KRbZrCl4Br2 in I-4 was studied in HSE06 hybrid DFT, where its energy of mixing from Rb2ZrCl4Br2 and K2ZrCl4Br2 in the I4/m structure equals 0.845 meV/atom.